r2SCAN, with independent particles predicts that Ga2Ba6O [P2_1/c, No. 14] has an Im(ñ) of the film at 193 nm of 1.03 and a film refractive index at 193 nm of 0.88. r2SCAN, with independent particles predicts that Th2GaPd4O3 [I4/mmm, No. 139] has an Im(ñ) of the film at 193 nm of 1.19 and a film refractive index at 193 nm of 2.00. r2SCAN+rVV10 with the gap of HSE06, with independent particles gives GeSb3O6 [P2_1, No. 4] an Im(ñ) of the film at 193 nm of 1.22 and a film refractive index at 193 nm of 2.25. r2SCAN with the gap of HSE06, with independent particles gives Al4Ga3TlI16 [P2, No. 3] an Im(ñ) of the film at 193 nm of 1.11 and a film refractive index at 193 nm of 2.16. r2SCAN+rVV10 with the gap of HSE06, with independent particles predicts that MgZn3Sb8O16 [C222] has an Im(ñ) of the film at 193 nm of 1.14 and a film refractive index at 193 nm of 1.97. r2SCAN+rVV10, with independent particles predicts that Ta5AlSb2 [I4/mcm] has an Im(ñ) of the film at 193 nm of 2.04, a film refractive index at 193 nm of 2.20 and a thickness giving an optical density (OD) of 3 at a wavelength of 193 nm of 51 nm. r2SCAN, with independent particles predicts that T′-PdLa2O4 has an Im(ñ) of the film at 193 nm of 1.05 and a film refractive index at 193 nm of 2.25. r2SCAN+rVV10 with the gap of HSE06, with independent particles gives tetragonal Na3PS4 [P-421c] an Im(ñ) of the film at 193 nm of 1.07 and a film refractive index at 193 nm of 2.55.